Computed values

r2SCAN+SOC run on Ag₅InSn in P4/mmm, neutral tin-on-silver antisite defect (12-fold site), supercell size: 28 atoms, reference: pure elements (remark: doubtful: it includes the strain energy of another functional's geometry) finished: formation enthalpy = 0.62 eV
PBEsol run on La₃Y₅S₈ in R-3m, neutral sulfur vacancy defect (next to 2 La and 4 Y), supercell size: 32 atoms, reference: pure elements finished: formation enthalpy = 4.39 eV
SevenNet-l3i5 (machine-learned potential) run on CeRuSiH in P4/nmm, neutral silicon vacancy defect, supercell size: 32 atoms, reference: pure elements finished: formation enthalpy = 3.38 eV
r2SCAN+SOC run on YScSe2 in P-3m1, neutral Se vacancy, 36-atom cell, from the pure elements (remark: doubtful: it includes the strain energy of another functional's geometry) finished: formation enthalpy = 4.85 eV
MACE-MPA-0 (machine-learned potential) run on La₄As₂SbBi in P2/m, neutral lanthanum vacancy defect (next to 3 As, 2 Bi and 1 Sb), supercell size: 32 atoms, reference: pure elements finished: formation enthalpy = 4.86 eV
LDA run on Y₂Ru₃Cu in R-3m, neutral copper-on-ruthenium antisite defect, supercell size: 24 atoms, reference: pure elements (remark: doubtful: it includes the strain energy of another functional's geometry) finished: formation enthalpy = 0.02 eV
r2SCAN-L run on Ti₂Si in P31m, neutral titanium vacancy defect (11-fold site), Si-rich limit, 27-atom supercell (remark: doubtful: it includes the strain energy of another functional's geometry) finished: formation enthalpy = 2.70 eV
HSE06 run on Mg₂Pt₆B in P4/mmm, neutral platinum-on-magnesium antisite defect, supercell size: 36 atoms, reference: pure elements (remark: doubtful: it includes the strain energy of another functional's geometry) finished: formation enthalpy = 3.42 eV
PBEsol run on VCrMnSi in F-43m, neutral vanadium vacancy defect, supercell size: 32 atoms, reference: pure elements finished: formation enthalpy = 2.65 eV
rVV10 run on TiPt₄Se₈Te₂ in P3m1, neutral interstitial copper atom, supercell size: 45 atoms, reference: pure elements finished: formation enthalpy = 0.52 eV
PBEsol run on CaInO₂Cl in C2/m, neutral indium vacancy defect, supercell size: 30 atoms, reference: pure elements finished: formation enthalpy = 8.56 eV
OFR2 run on Sc₅Sb₄Se in Immm, neutral selenium-on-antimony antisite defect (site 1 of 2), supercell size: 30 atoms, reference: pure elements (remark: doubtful: it includes the strain energy of another functional's geometry) finished: formation enthalpy = -1.11 eV
rVV10 run on Ta₂PdSe₆ in C2/m, neutral tantalum vacancy defect, supercell size: 27 atoms, reference: pure elements finished: formation enthalpy = 4.68 eV
SevenNet-l3i5 (machine-learned potential) run on CuSiF₆ in P-1, neutral fluorine vacancy defect (site 1 of 3), supercell size: 32 atoms, reference: pure elements finished: formation enthalpy = 2.88 eV
BEEF-vdW run on ScIn₆GaN₈ in C2/m, neutral nitrogen self-interstitial, supercell size: 32 atoms, reference: pure elements (remark: doubtful: it includes the strain energy of another functional's geometry) finished: formation enthalpy = 2.89 eV
HSE06 run on ZrZnGa2 in P4/mmm, neutral Zr vacancy, 32-atom cell, from the pure elements (remark: doubtful: it includes the strain energy of another functional's geometry) finished: formation enthalpy = 2.62 eV
r2SCAN+SOC run on Ba6AgN in R-3, neutral H interstitial, 32-atom cell, from the pure elements (remark: doubtful: it includes the strain energy of another functional's geometry) finished: formation enthalpy = -0.79 eV
r2SCAN run on VMo₃N₄ in P-6m2, neutral nitrogen vacancy defect (next to 3 Mo and 3 V), supercell size: 32 atoms, reference: pure elements finished: formation enthalpy = 2.89 eV
r2SCAN+rVV10+SOC run on HfZrTa2Ge2 in I4mm, neutral Zr-on-Ta antisite, 30-atom cell, from the pure elements (remark: doubtful: it includes the strain energy of another functional's geometry) finished: formation enthalpy = 0.12 eV
r2SCAN run on PuSi₂ in P6/mmm, neutral silicon vacancy defect, Pu-rich limit, 36-atom supercell (remark: not the ground state; doubtful: it includes the strain energy of another functional's geometry) finished: formation enthalpy = -1.61 eV
r2SCAN run on Ca₂Zn₂Bi₃ in P-1, neutral bismuth self-interstitial, supercell size: 28 atoms, reference: pure elements finished: formation enthalpy = 1.87 eV
BEEF-vdW run on Ba3Ir4In4 in I-42m, neutral N interstitial, 33-atom cell, from the pure elements (remark: doubtful: it includes the strain energy of another functional's geometry) finished: formation enthalpy = 0.68 eV
r2SCAN run on Pb₂Sn₂S₃Te in P-1, neutral tin vacancy defect, supercell size: 32 atoms, reference: pure elements finished: formation enthalpy = 0.57 eV
SCAN+rVV10 run on InGa₆AsSb₆ in Cm, neutral gallium vacancy defect (site 2 of 6), supercell size: 42 atoms, reference: pure elements (remark: doubtful: it includes the strain energy of another functional's geometry) finished: formation enthalpy = 2.45 eV
r2SCAN+rVV10 run on Pb₃SnSe₄ in Pmn2₁, neutral lead-on-selenium antisite defect (site 3 of 3), supercell size: 32 atoms, reference: pure elements (remark: doubtful) finished: formation enthalpy = 2.42 eV
HSE06 run on La₃AgAl₃Ge₂ in P31m, neutral silver-on-aluminum antisite defect, supercell size: 27 atoms, reference: pure elements (remark: doubtful: it includes the strain energy of another functional's geometry) finished: formation enthalpy = 0.15 eV
PBEsol run on ScZr4 in C2/m, neutral Zr interstitial, 30-atom cell, Sc-rich finished: formation enthalpy = 2.66 eV
r2SCAN+D3(BJ)-ATM run on Mg₂Zn₂STe₃ in Pm, neutral tellurium vacancy defect (site 2 of 3), supercell size: 32 atoms, reference: pure elements (remark: doubtful: it includes the strain energy of another functional's geometry) finished: formation enthalpy = 3.55 eV
PET-OMAD-S (machine-learned potential) run on Sr₂Mg₆Sn₃ in P31m, neutral magnesium-on-tin antisite defect, supercell size: 33 atoms, reference: pure elements finished: formation enthalpy = 1.66 eV
HSE06 run on Ti₃Pt₂NiSi₃ in Imm2, neutral silicon vacancy defect (next to 2 Ni, 2 Pt and 6 Ti), supercell size: 36 atoms, reference: pure elements (remark: doubtful: it includes the strain energy of another functional's geometry) finished: formation enthalpy = 4.97 eV
r2SCAN run on MgRhCu₂ in P4/mmm, neutral copper vacancy defect, supercell size: 32 atoms, reference: pure elements finished: formation enthalpy = 1.34 eV
HSE06 run on Ag₅SnSe₆ in C2/m, neutral selenium-on-silver antisite defect (site 3 of 3), supercell size: 36 atoms, reference: pure elements (remark: doubtful: it includes the strain energy of another functional's geometry) finished: formation enthalpy = 0.55 eV